Computed values

crystal; case; functional; remark; isotropic HFCC of ⁶⁷Zn [MHz]; ⁶⁷Zn HFC tensor principal value of least magnitude [MHz]; intermediate-magnitude ⁶⁷Zn A-tensor principal component [MHz]; principal value of A(⁶⁷Zn) with the largest magnitude [MHz]
non-crystalline In–Ga–Zn oxide with [In]:[Ga]:[Zn] = 1:3:6; "Zn atom (neighbours O at 1.88, 1.88 and 1.90 Å; nearest metal Zn at 2.80 Å; 1.69 Å from the defect) at an O vacancy with one H 4.0 Å away (charge 0; as H on metal; the missing O was bonded to 1 Ga and 3 Zn; the metals nearest to the vacant site are Zn at 1.6 Å, Zn at 1.7 Å, Zn at 1.8 Å, Zn at 3.5 Å and Zn at 3.5 Å)"; DFT (r2SCAN); "not checked against measurements; a learned potential made the glass; the isotropic part lacks core polarization; this form is never the stable one in HSE06"; -12.4; -5.9; -14.3; -17.1
non-crystalline In–Ga–Zn oxide with [In]:[Ga]:[Zn] = 4:2:3; "Zn atom (neighbours O at 1.88, 2.12 and 2.12 Å; H at 1.57 Å; nearest metal In at 2.83 Å; 1.57 Å from the defect) at an O vacancy holding one H (charge 0; as H on metal; the missing O was bonded to 3 In and 1 Zn; nearest metals In at 1.9 Å, In at 2.4 Å, Zn at 2.5 Å, In at 2.6 Å and Zn at 3.6 Å)"; LAK on r²SCAN geometries; "not checked against measurements; a learned potential made the glass; it may ionize in a larger cell; the isotropic part lacks core polarization; this form is never the stable one in HSE06"; 52.1; 48.9; 50.4; 56.8